First-principles data

SnMnCuSe$_4$ (Imma, #74) was studied in r2SCAN meta-GGA (remark: metallic, and in good metals electrons carry most of the heat), where its bulk over shear modulus equals 2.67, its longitudinal sound speed equals 4.16 km/s, its transverse sound speed equals 2.08 km/s, its mean sound speed equals 2.33 km/s, its Debye temperature equals 246 K and its minimum lattice thermal conductivity equals 0.58 W/(m K).